{"formula": "amorphous InGaZnO₄ cooled from the melt at 270 K/ps", "case": "Ga atom (bonded to 5 O; to 4 O without the defect; 3.35 Å from the defect) at an O vacancy (charge +2; the missing O was bonded to 1 In and 2 Ga; nearest metals Ga at 2.1 Å, In at 2.2 Å, Ga at 2.4 Å, Zn at 3.0 Å and Ga at 3.0 Å)", "xc": "LAK on r²SCAN geometries", "remark": "such values missed their lab check; a learned potential made the glass; includes a lasting rearrangement of the glass", "⁷¹Ga NMR quadrupolar coupling parameter C_Q [MHz]": 10.1}